{"compound": "La4GaN5", "space_group": "Cmc21", "method": "r2SCAN+rVV10", "volume [Å^3/atom]": 17.3}
{"compound": "TiTaCN", "space_group": "P4/mmm", "method": "r2SCAN", "compression modulus [GPa]": 317}
{"compound": "TlCu₂TaS₄", "space_group": "Ama2", "method": "HSE06", "calculated energy gap [eV]": 2.75}
{"compound": "Fe₂Co", "space_group": "P4/mmm", "system": "(1 1 6) surface", "method": "r2SCAN", "work function Φ [eV]": 4.14}
{"compound": "Dy₃Ni₆Si₂", "space_group": "Im-3m", "method": "r2SCAN", "volume [Å^3/atom]": 14.9}
{"compound": "Ac₃SiN₄F", "space_group": "I4/mcm", "method": "r2SCAN", "density ρ [g/cm3]": 9.15, "decomposition energy (negative if stable) [meV atom⁻¹]": 62, "energy of cohesion [eV atom⁻¹]": 5.78}
{"compound": "BaZr₄Tc₃Sb", "space_group": "P4/nmm", "method": "r2SCAN", "heat of formation [eV atom⁻¹]": -0.59}
{"compound": "Li₄Zn₂InSbS₈", "space_group": "P2", "method": "r2SCAN+rVV10", "density ρ [g/cm3]": 3.22, "decomposition energy (negative if stable) [meV atom⁻¹]": 31, "energy of cohesion [eV atom⁻¹]": 3.47}
{"compound": "Li₁₂SiCl₁₆", "space_group": "I-43m", "method": "r2SCAN", "calculated smallest direct band-gap energy Eg,dir [eV]": 4.67}
{"compound": "Ca₂CoSi", "space_group": "P4/nmm", "method": "the RPA on formation and cohesion (on r2SCAN's orbitals)", "atomisation energy per atom within the random phase approximation (RPA) [eV atom⁻¹]": 3.27}
{"compound": "BiCu₄AsI₄", "space_group": "R3m", "method": "the study of doping limits (r2SCAN+rVV10, against HSE06's band edges)", "upper limit of the Fermi level under n-type doping, measured down from the CBM [eV]": 1.36}
{"compound": "TaW", "space_group": "Cmmm", "method": "r2SCAN", "modulus of rigidity [GPa]": 77, "modulus of elasticity in tension [GPa]": 210}
{"compound": "V₆NiGe", "space_group": "Pm-3", "system": "(3 1 2) surface", "method": "PBEsol", "work function Φ [eV]": 4.08}
{"compound": "ZrTiN₂", "space_group": "R-3m", "method": "r2SCAN", "density ρ [g/cm3]": 6.43, "decomposition energy (negative if stable) [meV atom⁻¹]": 60, "energy of cohesion [eV atom⁻¹]": 6.88, "electronic density of states at the Fermi level N(EF) [per eV per atom]": 0.39}
{"compound": "PbLa₇GaAl₇O₂₄", "space_group": "R3", "system": "(10-14) surface", "method": "r2SCAN", "remark": "may be polar", "surface energy per unit area [J m-2]": 1.46}
{"compound": "MnTi₃GeO₁₀", "space_group": "C2/m", "method": "r2SCAN+U", "magnetic moment [μ_B/atom]": 0.00}
{"compound": "GaAl", "space_group": "P4/nmm", "method": "r2SCAN", "volume [Å^3/atom]": 16.7}
{"compound": "MgAlF₅", "space_group": "C2/c", "system": "(1 0 -1) surface", "method": "r2SCAN", "surface energy per unit area [J m-2]": 0.60}
{"compound": "Ca₄SnAs₄", "space_group": "P-42₁c", "method": "r2SCAN", "magnetic moment [μ_B/atom]": 0.00}
{"compound": "KCu₂Sb", "space_group": "P-3m1", "system": "(0001) surface", "method": "r2SCAN+rVV10", "surface energy per unit area [J m-2]": 0.21}
{"compound": "Co₃GaB", "space_group": "Pm-3m", "method": "r2SCAN", "volume [Å^3/atom]": 10.6}
{"compound": "Li₃Ag₄CuCd₄In₈S₂₀", "space_group": "I-4", "method": "DD-r2SCANH with spin-orbit coupling", "smallest vertical gap relative to the band gap Eg, both from DD-r2SCANH [eV]": 0.00}
{"compound": "YCu₂Al₃", "space_group": "P6/mmm", "system": "(11-21) surface", "method": "r2SCAN", "work function Φ [eV]": 4.22}
{"compound": "In₁₇PaMo₂TcO₃₆", "space_group": "P1", "method": "r2SCAN", "modulus of rigidity [GPa]": 62, "modulus of elasticity in tension [GPa]": 165}
{"compound": "LaAlN₂", "space_group": "Pna2₁", "method": "r2SCAN", "r2SCAN high-frequency relative permittivity": 6.32}
{"compound": "Na2CdSiSe4", "space_group": "Pc", "method": "HSE06", "calculated smallest direct band-gap energy Eg,dir [eV]": 3.20, "calculated Eg (with SOC) [eV]": 2.94}
{"compound": "CsNaMoO4", "space_group": "F-43m", "method": "DD-r2SCANH with spin-orbit coupling", "smallest vertical gap relative to the band gap Eg, both from DD-r2SCANH [eV]": 0.00}
{"compound": "CsLaTe₄", "space_group": "P4/nbm", "method": "r2SCANh", "calculated energy gap [eV]": 1.21}
{"compound": "HgCd₃Te₄", "space_group": "Amm2", "system": "(1 3 3) surface", "method": "r2SCAN+rVV10", "surface energy per unit area [J m-2]": 0.28}
{"compound": "Cd₂TeO₅", "space_group": "Cmcm", "method": "HSE06", "magnetic moment [μ_B/atom]": 0.00}
{"compound": "CaPb₂MgTe₂O₁₂", "space_group": "P-3", "method": "HSE06", "calculated energy gap [eV]": 3.13}
{"compound": "Mo4Cr4Re4Si23", "space_group": "C2", "system": "(401) surface, no spin", "method": "r2SCAN", "surface energy per unit area [J m-2]": 2.06}